formula & symmetry & case & functional & remark & result \\
\hline
bare (010) β-Ga$_{2}$O$_{3}$ & - & C atom (bonded to 3 F and C; C-F 1.32 to 1.41 Å, C-C 1.50 Å) of intact adsorbed hexafluoroacetylacetone (enol), coverage 0.73 per nm² & r²SCAN ΔSCF on r²SCAN+rVV10 geometries & not checked against measurements; the surface is metastable, as it has a lower form; at best metastable, as a reacted form is lower; a bond of the surface opens & initial-state part of the C 1s shift (relative to C bonded to 3 F and C in gaseous Hhfac, 1.34, 1.34, 1.34 and 1.52 Å from its heavy neighbours) 0.68 eV \\
pristine (010) facet of Pnma NiSi (smallest lattice constant b) & - & C atom (bonded to 3 H and C; one of 4 alike) of intact adsorbed Hf(NEtMe)4, coverage 0.44 per nm² & r²SCAN ΔSCF on r²SCAN+rVV10 geometries & not checked against measurements; the thin slab distorts; the surface is metastable, as it has a lower form & initial-state part of the C 1s shift (relative to C bonded to 3 H and C in gaseous Hf(NEtMe)4, after adding the adsorbate-free surface's work function) 1.73 eV \\
bare (0001)-oriented cobalt surface & - & C atom (bonded to 3 H and Pt; one of 3 alike) of intact adsorbed Pt(MeCp)Me3, coverage 1.19 per nm² & r²SCAN ΔSCF on r²SCAN+rVV10 geometries & not checked against measurements; at best metastable, as a reacted form is lower & initial-state part of the C 1s shift (relative to C bonded to 3 H and Pt in gaseous Pt(MeCp)Me3, after adding the adsorbate-free surface's work function) 1.83 eV \\
amorphous HfO2 with 6.7 OH per nm² & - & C atom (bonded to H, N and 2 C; one of 2 alike) of intact adsorbed SiH3(NiPr2), coverage 0.84 per nm² & r²SCAN ΔSCF on r²SCAN+rVV10 geometries & not checked against measurements; one small patch, and a learned potential made the glass & initial-state part of the C 1s shift (relative to C bonded to H, N and 2 C in gaseous SiH3(NiPr2)) 0.28 eV \\
wurtzite AlN & P6$_{3}$mc & complex formed by a carbon-on-nitrogen substitution and a carbon-on-nitrogen substitution, charge 0, atom: C with 4 Al at 1.93 to 2.00 Å, part of the defect & r²SCAN ΔSCF & such values missed their lab check & initial-state C 1s binding-energy shift with respect to the C_N defect with charge -1 2.91 eV \\
bare (111)-oriented copper surface & - & C atom (bonded to 3 H and C; C-C 1.52 Å; one of 2 alike) of intact adsorbed Ti(OiPr)4, coverage 0.67 per nm² & r²SCAN ΔSCF on r²SCAN+rVV10 geometries & not checked against measurements & initial-state part of the C 1s shift (relative to C bonded to 3 H and C in gaseous Ti(OiPr)4, after adding the adsorbate-free surface's work function) 2.07 eV \\
H/Ru(0001) (1 ML, fcc hollow) & - & C atom (in a molecule with no bond to the surface; bonded to H, 2 C and Ru; one of 8 alike) of intact adsorbed Ru(EtCp)2, coverage 0.99 per nm² & r²SCAN ΔSCF on r²SCAN+rVV10 geometries & not checked against measurements & initial-state part of the C 1s shift (relative to C bonded to H, 2 C and Ru in gaseous Ru(EtCp)2, a mean over 8 such atoms, after adding the adsorbate-free surface's work function) 0.42 eV \\
clean TiN(100) & - & C atom (in C9H17N2Zr; bonded to 3 H and N; one of 4 alike) of the adsorbed product of the step ZrCp(NMe2)3 → Zr(C5H5)(NMe2)2* + NMe2*, coverage 0.86 per nm² & r²SCAN ΔSCF on r²SCAN+rVV10 geometries & not checked against measurements; the program warned about the relaxation's electronic state; the product may have lower forms & initial-state part of the C 1s shift (relative to C bonded to 3 H and N in gaseous ZrCp(NMe2)3, after adding the adsorbate-free surface's work function) 0.35 eV \\
bare monoclinic ZrO2(-111) & - & C atom (in C2F3O2; bonded to 2 O and C) of reacted CF3COOH (split into C2F3O2 (on Zr) and H (on O)), coverage 0.75 per nm² & r²SCAN ΔSCF on r²SCAN+rVV10 geometries & not checked against measurements; other products may be lower & C 1s chemical shift in the initial-state approximation, referenced to carbon bonded to 2 O and one C in the free CF$_{3}$COOH molecule -0.23 eV \\
Si$_{0.5}$Ge$_{0.5}$(100)-(2×1):Cl with one Cl per dimer atom & - & C atom (bonded to H and 2 C; one of 3 alike) of intact adsorbed pyridine, coverage 0.82 per nm² & r²SCAN ΔSCF on r²SCAN+rVV10 geometries & not checked against measurements; one random arrangement of the alloy; a bond of the surface opens & initial-state part of the C 1s shift (relative to C bonded to H and 2 C in gaseous pyridine, a mean over 3 such atoms) 2.21 eV \\
O-covered Ir(111) (0.25 ML, fcc sites, 2×2) & - & C atom (bonded to H and 2 C; one of 4 alike) of intact adsorbed benzotriazole, coverage 0.98 per nm² & r²SCAN ΔSCF on r²SCAN+rVV10 geometries & not checked against measurements & initial-state part of the C 1s shift (relative to C bonded to H and 2 C in gaseous benzotriazole, a mean over 4 such atoms, after adding the adsorbate-free surface's work function) 1.38 eV \\
bare C54-TiSi2(001) & - & C atom (bonded to 3 H and Si; one of 4 alike) of intact adsorbed SiMe3(NHSiMe3), coverage 0.64 per nm² & r²SCAN ΔSCF on r²SCAN+rVV10 geometries & not checked against measurements; the thin slab distorts; the surface is metastable, as it has a lower form; a bond of the surface opens & initial-state part of the C 1s shift (relative to C bonded to 3 H and Si in gaseous SiMe3(NHSiMe3), after adding the adsorbate-free surface's work function) 0.67 eV \\